Calculated properties

We ran r2SCAN molecular dynamics on the In knock-on in ordered In₀.₅Ga₀.₅As (ZB with CuAu ordering, 4 As nearest neighbours, 144-atom cell, 0 K, PKA direction ~3° off [100], 56° off the nearest-neighbour bond, straight-line miss distance 1.9 Å at the As atom 4.5 Å ahead, single run at 18.8 eV) and found that its E_kin of the PKA at 74.69 fs is 7.31 eV, its E_kin of the PKA at 113.37 fs is 0.02 eV, its E_kin of the PKA at 165.99 fs is 0.02 eV, its E_kin of the PKA at 249.26 fs is 0.06 eV, its E_kin of the PKA at 376.76 fs is 0.03 eV and its E_kin of the PKA at 556.76 fs is 1.46 eV.
We ran r2SCAN molecular dynamics on the Ga knock-on in GaSb in F-43m (144-atom simulation box at 0 K, individual trajectory at recoil energy 7.57 eV, 4 bonded Sb neighbours, impulse along [0.27 -0.77 1] at 48° to the direction towards one of them, Ga atom 4.2 Å forward along the recoil axis and 1.1 Å off it) and found that its E_kin of the PKA at 59.82 fs is 3.35 eV, its E_kin of the PKA at 88.35 fs is 2.04 eV, its E_kin of the PKA at 135.44 fs is 0.58 eV, its E_kin of the PKA at 195.44 fs is 0.21 eV, its E_kin of the PKA at 292.94 fs is 0.29 eV and its E_kin of the PKA at 435.44 fs is 0.02 eV.
When the O knock-on in HfO₂ (m-phase (baddeleyite, a < b < c, β = 99°), PKA coordinated by 4 Hf, 192 atoms, T = 0 K, recoil along [1 0.58 -0.25] at 31° to a bonded-neighbour direction, passing 1.0 Å from the O atom 2.8 Å downrange, one trajectory, E_PKA = 35.7 eV) is calculated with r2SCAN molecular dynamics, the E_kin of the PKA at 313.05 fs is 0.20 eV and the E_kin of the PKA at 470.54 fs is 0.05 eV.
When a recoiling Mo atom in MoS2 (2H polytype, bonded to 6 S, 150-atom cell at 0 K, at r2SCAN+rVV10's lattice, kicked about 3° off [-1010], 38° from pointing at a bonded neighbour, on a line that passes 1.5 Å from the S atom 1.9 Å ahead, one trajectory after a recoil of 42.8 eV) is calculated with r2SCAN molecular dynamics, the E_kin of the PKA at 765.1 fs is 0.30 eV and the E_kin of the PKA at 1147.15 fs is 0.04 eV.